DFT results

[Hf(H$_{2}$PO$_{2}$)(OH)$_{3}$(H$_{2}$O)$_{2}$] in water, distorted octahedral, singlet, ligand bound by 1 O; ligand, in any protonation state: hypophosphite | ωB97M-V/SMD//B3LYP-D4 with no outer waters | WBI between Hf and the ligand's donor O 0.52 | smallest Hf–O(hydroxide) Wiberg bond index (WBI) 0.82 | max. WBI(Hf–OH) 0.85 | min. Hf–O(aqua) Wiberg bond order (WBO) 0.29 | greatest Hf–O$_{w}$ Wiberg index among the water ligands 0.32
[Hf(NO$_{3}$)(OH)$_{3}$(H$_{2}$O)$_{3}$] in water, capped octahedral, singlet, ligand bound by 1 O; ligand, in any protonation state: nitrate | ωB97M-V/SMD//B3LYP-D4 with no outer waters | WBI between Hf and the ligand's donor O 0.31 | Hf–hydroxido Wiberg BO 0.78 | min. Hf–O(aqua) Wiberg bond order (WBO) 0.31 | greatest Hf–O$_{w}$ Wiberg index among the water ligands 0.34